First-principles data

With hybrid DFT (HSE06), we obtain for La2B8O15 [P2/c] a calculated band-gap energy of 7.12 eV.